DFT results

At the HISS level, defect complex of Ti_Ga and H near the interface of amorphous Al2O3 on amorphous InGa3Zn2O8 (z = 2.2 Å into amorphous InGa3Zn2O8, with z = 0 at interface 1) (remark: one site in one model; one charge is only metastable; the glass itself may hold the carrier; the same calculation in HSE06 missed its lab check) shows an ε(+1/0) − E_VBM, a-InGa3Zn2O8 of 4.34 eV.
According to TASK, oxygen vacancy with incorporated nitrogen near the interface between amorphous HfO2 and the amorphous InGa3Zn2O8 beneath it (z = 0.1 Å into amorphous HfO2, with z = 0 at interface 2) (remark: one site in one model; a metastable level in HSE06; includes a wider rearrangement of the stack; the same calculation in HSE06 missed its lab check) has an ε(+3/+2) − E_VBM, a-InGa3Zn2O8 of 1.55 eV and an ε(+2/+1) − E_VBM, a-InGa3Zn2O8 of 1.14 eV.